At the r²SCAN+D3(BJ) level, O4SeZn (space group I4_1/a, No. 88) (+1.5% strain applied along the [100] axis) shows a density of 5.095 g/cm³, a mean distance to the nearest neighbour of 1.719 Å, a shortest distance from Zn to its first shell of neighbours of 2.008 Å and a longest distance from Zn to its first shell of neighbours of 2.021 Å.
According to r²SCAN, CoIrRu6 (space group Pm-3, No. 200) has a density of 12.94 g/cm³, a mean distance to the nearest neighbour of 2.441 Å, a lattice constant a of 4.792 Å and a mean distance from the Ir site to its 12 nearest neighbours of 2.686 Å.